r2SCAN+rVV10 predicts that the (112) surface of Cu3AsS4 (I-42m) has a surface energy of 0.52 J/m^2.
DFT-r2SCAN gives ThRu (Pm-3m, No. 221) a largest site-resolved magnetic moment of 0.44 Bohr magnetons, a magnetisation μ0M of 0.00 T, an unsigned degree of spin polarisation at EF of 0.00 % and a magnetic energy difference ΔE = E_other − EFM (lowest-energy other order) of -12.3 meV per magnetic atom.
r2SCAN+rVV10 gives RuIrSbTeS2 (P21) a modulus of rigidity of 99 GPa and an elastic modulus of 245 GPa.
r2SCAN+rVV10 predicts that Ca2P2O7 (C2/c, No. 15) has a bulk modulus of 91 GPa.
DFT-r2SCAN predicts that Sc2Co3Ga (R-3m, No. 166) (remark: the magnetic order is undecided) has a largest site-resolved magnetic moment of 1.66 Bohr magnetons, a magnetisation μ0M of 0.50 T, an unsigned degree of spin polarisation at EF of 29 % and a magnetic energy difference ΔE = E_other − EFM (lowest-energy other order) of 1 meV per magnetic atom.
DFT-r2SCAN predicts that GdHf16V(CN2)9N18 (Cm, No. 8) has a bulk modulus of 164 GPa.
DFT-r2SCAN gives Ir28Zn28B (C2/m) a volume per atom of 13.8 Å³/atom.
DFT-r2SCAN predicts that interstitial H in Nb5Ni6Sn6 (Cm) has a relaxation volume of one H interstitial of 2.5 Å^3 and a H-induced change in net cell magnetic moment (one atom added) of 0.00 Bohr magnetons.